murdochite-type Mg6MnO8, neutral interstitial O, pure-element reservoirs, 30-atom supercell by r2SCAN → defect formation energy 2.52 eV
YPd3Se4 [Pm-3n], neutral H interstitial defect, pure-element reservoirs, 32-atom supercell by GAM → defect formation energy 1.88 eV
Ca2Pd3Au [R-3m], neutral C interstitial, 24-atom cell, from the pure elements by vdW-DF2 (remark: doubtful: it includes the strain energy of another functional's geometry) → defect formation energy 2.93 eV
Mg2Zn2S3Te [P3m1], neutral interstitial Zn, pure-element reservoirs, 32-atom supercell by r2SCAN → defect formation energy 2.38 eV
ZrPtSe4 [C2/m], neutral Li interstitial, 36-atom cell, from the pure elements by r2SCAN+D3(BJ) → defect formation energy -1.53 eV
Sn2HfF8, neutral missing Sn atom in a sheet, pure-element reservoirs, 33-atom supercell by HSE06 (remark: doubtful) → defect formation energy 2.65 eV
V5Ga2Si [Fmmm], neutral missing Si atom, pure-element reservoirs, 32-atom supercell by PET-OMat-S (machine-learned potential) → defect formation energy 4.28 eV
Nb2MnPd9 [P4/mmm], neutral Mn-on-Pd antisite (site 3 of 4), pure-element reservoirs, 24-atom supercell by PBEsol → defect formation energy 0.79 eV
Ti4CrN5 [R-3m], neutral Cr vacancy, 40-atom cell, from the pure elements by MACE-MPA-0 (machine-learned potential) → defect formation energy 0.87 eV
Mg2AuIn [P4/mmm], neutral missing Au atom, pure-element reservoirs, 32-atom supercell by r2SCAN → defect formation energy 1.04 eV
CaIn2Bi [P4/mmm], neutral missing Ca atom, pure-element reservoirs, 32-atom supercell by PBEsol (remark: doubtful) → defect formation energy 2.09 eV
Cu3TaS3Te [R3m], neutral missing S atom, pure-element reservoirs, 32-atom supercell by r2SCAN → defect formation energy 4.29 eV
KAgF4 [I4/mcm], neutral missing Ag atom, pure-element reservoirs, 24-atom supercell by PBEsol+D3(BJ) (remark: doubtful: it includes the strain energy of another functional's geometry) → defect formation energy 6.27 eV
Sr2Ir4ZnSn3 [P-4m2], neutral Ir-on-Sn antisite (4-fold site), pure-element reservoirs, 30-atom supercell by PET-OMat-S (machine-learned potential) → defect formation energy 1.32 eV
Si7CGe6 [R3], neutral F interstitial defect, pure-element reservoirs, 28-atom supercell by SOGGA (remark: doubtful: it includes the strain energy of another functional's geometry) → defect formation energy -1.87 eV
SrNbIr2Al [I-4m2], neutral interstitial Ir, pure-element reservoirs, 25-atom supercell by HSE06 (remark: doubtful: it includes the strain energy of another functional's geometry) → defect formation energy 1.34 eV
Y7Pt2Se2 [Imm2], neutral missing Y atom (next to 2 Pt and 2 Se), pure-element reservoirs, 33-atom supercell by r2SCAN → defect formation energy 2.65 eV
SnSiGe2 [Amm2], neutral Ge-on-Sn antisite (next to 4 Ge), 32-atom cell, from the pure elements by HSE06 (remark: doubtful: it includes the strain energy of another functional's geometry) → defect formation energy -0.04 eV
Mg2Pt5Sb [Pbam], neutral He interstitial defect, pure-element reservoirs, 32-atom supercell by PBEsol → defect formation energy 3.31 eV
HfTiMoNi [F-43m], neutral missing Hf atom, pure-element reservoirs, 32-atom supercell by r2SCAN → defect formation energy 3.91 eV
Zr2Ti3Al [P-62c], neutral Al-on-Zr antisite, 36-atom cell, from the pure elements by PBEsol → defect formation energy -0.15 eV
Cu2ZnSnS4 [I-4], neutral Sn vacancy, 32-atom cell, from the pure elements by PBEsol → defect formation energy 3.30 eV
SrMgPt2Sn [I-4m2], neutral missing Pt atom, pure-element reservoirs, 25-atom supercell by HSE06 (remark: doubtful: it includes the strain energy of another functional's geometry) → defect formation energy 2.22 eV
Pd2ZnIn [Fm-3m], neutral missing Zn atom, pure-element reservoirs, 32-atom supercell by MS-PBEl (remark: doubtful: it includes the strain energy of another functional's geometry) → defect formation energy 1.36 eV
CaZn4Al2 [I4/mmm], neutral N interstitial, 28-atom cell, from the pure elements by MS-PBEl (remark: doubtful: it includes the strain energy of another functional's geometry) → defect formation energy 0.20 eV
Ca5Ge3 [I4/mcm], neutral missing Ca atom (5-fold site), supercell of 32 atoms, under germanium-rich conditions by r2SCAN → defect formation energy 1.33 eV
MoAl2 [Cmcm], neutral O interstitial defect, supercell of 36 atoms, under aluminum-rich conditions by LDA (remark: doubtful: it includes the strain energy of another functional's geometry) → defect formation energy -1.67 eV
AuAsTe [Pca2_1], neutral Au-on-As antisite, pure-element reservoirs, 24-atom supercell by mBEEF (remark: doubtful: it includes the strain energy of another functional's geometry) → defect formation energy 1.10 eV
Ca2CoSn8 [P4/mmm], neutral Sn-on-Ca antisite, pure-element reservoirs, 33-atom supercell by r2SCAN → defect formation energy 2.51 eV
Pb3Cd3S5Se [P1], neutral S-on-Pb antisite (site 2 of 3), pure-element reservoirs, 24-atom supercell by PBEsol → defect formation energy 1.84 eV
Sr2MgAu3Ga4 [P-4m2], neutral interstitial Mg, pure-element reservoirs, 30-atom supercell by HSE06 (remark: doubtful: it includes the strain energy of another functional's geometry) → defect formation energy 2.04 eV
ordered AlP0.25As0.75 [R3m], neutral P-on-As antisite (site 1 of 3), pure-element reservoirs, 32-atom supercell by PET-OMat-S (machine-learned potential) → defect formation energy -0.27 eV